## amorphous Fe₀.₃Co₀.₂₈Ni₀.₂₂Zr₀.₂ alloy
r2SCAN meta-GGA results
remark: a learned potential made the glass; this method failed its lab check
κ_lat at T = 300 K: 0.79 W m-1 K-1

## amorphous Fe₀.₄₄B₀.₃₂Co₀.₂₄ alloy
r2SCAN meta-GGA results
remark: a learned potential made the glass; this method failed its lab check
κ_lat at T = 300 K: 0.88 W m-1 K-1

## amorphous Ni₀.₇₁Hf₀.₁₅Al₀.₁₄ alloy
r2SCAN meta-GGA results
remark: a learned potential made the glass; some cells are partly ordered; this method failed its lab check
κ_lat at T = 300 K: 0.67 W m-1 K-1

## amorphous Fe₀.₆₅B₀.₂₆Cr₀.₀₉ alloy
r2SCAN meta-GGA results
remark: a learned potential made the glass; this method failed its lab check
κ_lat at T = 300 K: 0.90 W m-1 K-1

## amorphous Fe₀.₄₅B₀.₂₆Co₀.₁₈Nb₀.₁₁ alloy
r2SCAN meta-GGA results
remark: a learned potential made the glass; this method failed its lab check
κ_lat at T = 300 K: 0.80 W m-1 K-1

## amorphous Fe₀.₇₄Si₀.₁₃B₀.₀₉Zr₀.₀₂Co₀.₀₁Cu₀.₀₁ alloy
r2SCAN meta-GGA results
remark: a learned potential made the glass; this method failed its lab check
κ_lat at T = 300 K: 0.89 W m-1 K-1

## amorphous Fe-Ta alloy (10 at.% Ta, balance Fe)
r2SCAN meta-GGA results
remark: a learned potential made the glass; this method failed its lab check
κ_lat at T = 300 K: 0.78 W m-1 K-1

## amorphous Co₀.₅Fe₀.₃₉B₀.₁₁ alloy
r2SCAN meta-GGA results
remark: a learned potential made the glass; this method failed its lab check
κ_lat at T = 300 K: 1 W m-1 K-1